DFT results

Compound  Symmetry  System  Method  Result  expt.
orthorhombic CaPbTi2O5S  Amm2  -  GGA-PBE  lattice constant a 3.634 Å; lattice constant b 8.673 Å; lattice constant c 9.611 Å; density 4.989 g/cm³; mean distance to the nearest neighbour 2.030 Å; shortest distance from Ti to its first shell of neighbours 1.742 Å  -
GeSi3C3Sn  P3m1  +3% biaxial strain in the (0001) plane  GGA-PBEsol  lattice constant a 3.453 Å; lattice constant c 11.26 Å; density 4.452 g/cm³; mean distance to the nearest neighbour 1.968 Å; shortest distance from Si to its first shell of neighbours 1.880 Å; longest distance from Si to its first shell of neighbours 2.070 Å  -
EuZn2CSe  P3m1  -  GGA-PBE  lattice constant a 3.863 Å; lattice constant c 7.063 Å; density 6.798 g/cm³; mean distance to the nearest neighbour 2.335 Å; shortest distance from Zn to its first shell of neighbours 2.060 Å; longest distance from Zn to its first shell of neighbours 2.269 Å  -
cubic SnTe2  Fd-3m  -  GGA-PBEsol  lattice constant a 11.34 Å; density 6.806 g/cm³; mean distance to the nearest neighbour 2.976 Å  -
Ga5AlAs6  C222  -2% biaxial strain in the (001) plane  GGA-PBE  lattice constant a 5.648 Å; lattice constant b 16.94 Å; lattice constant c 5.865 Å; density 4.884 g/cm³; mean distance to the nearest neighbour 2.473 Å; shortest distance from Al to its first shell of neighbours 2.466 Å  -
Mg2Sn2As3  R3m  -  GGA-PBE  lattice constant a 4.056 Å; lattice constant c 35.36 Å; density 5.051 g/cm³; mean distance to the nearest neighbour 2.746 Å; shortest distance from Mg to its first shell of neighbours 2.646 Å; longest distance from Mg to its first shell of neighbours 2.943 Å  -
MnPtTe2  P-3m1  -0.75% uniaxial strain along [11-20]  GGA-PBE  lattice constant a 4.310 Å; lattice constant c 5.552 Å; density 9.474 g/cm³; mean distance to the nearest neighbour 2.797 Å; shortest distance from Mn to its first shell of neighbours 2.776 Å; longest distance from Mn to its first shell of neighbours 2.827 Å  -
wurtzite AlN  P63mc  +1.5% biaxial strain in the (0001) plane  GGA-PBE  lattice constant a 3.176 Å; lattice constant c 4.974 Å; density 3.134 g/cm³; mean distance to the nearest neighbour 1.918 Å; shortest distance from Al to its first shell of neighbours 1.918 Å; longest distance from Al to its first shell of neighbours 1.920 Å  unstrained AlN (P63mc): a = 3.11, c = 4.982 Å (fully relaxed), density = 3.23 g/cm³ (typical polycrystalline ceramic)